Computed values

O interstitial (O_i) near the interface, o-Hf0.5Zr0.5O2(100) on a-Al2O3, distance to interface 1 = 4.1 Å, in a-Al2O3, CN(Al) = 3 at q = 0, CN(Al) = 3 at q = -2 | r2SCAN (remark: one site in one model; a metastable level in HSE06; its depth differs with its charge; the same calculation in HSE06 missed its lab check) | transition level above valence band of orthorhombic Hf0.5Zr0.5O2 (-1/-2) 1.06 eV
complex of one oxygen vacancy and 2 hydrogen atoms near the interface of orthorhombic-phase Hf0.5Zr0.5O2(100) on amorphous SiO2, 3.0 Å deep in the o-phase Hf0.5Zr0.5O2, relative to interface 1 | HISS (remark: one site in one model; a metastable level in HSE06; the passivant doesn't stay bonded at the defect; a nearby site is lower; a lower state of another sort isn't counted; its depth differs with its charge; the same calculation in HSE06 missed its lab check) | transition level above valence band of orthorhombic Hf0.5Zr0.5O2 (+4/+3) 4.08 eV